crystal	symmetry	case	theory	shortest Co–S bond length, q = 0 [Å]	off-center displacement of Co (charge state 0) [Å]
wurtzite CdS	P6$_3$mc	cobalt at the cadmium position (CoCd)	DD-RSH-CAM	2.39	0.02